According to r2SCAN with independent particles and HSE06's gap, where absorption reaches 1 per μm, Ba3Ge2O4Te3 [R3m] (remark: 0.55 eV above the gap) has an optical absorption edge taken at α = 1 μm⁻¹ of 2.93 eV.
At the r2SCAN with independent particles and HSE06's gap, where absorption reaches 1 per μm level, rock-salt strontium telluride [Fm-3m, #225] (remark: by direct transitions alone, 0.80 eV above the indirect gap) shows an optical absorption edge taken at α = 1 μm⁻¹ of 3.30 eV.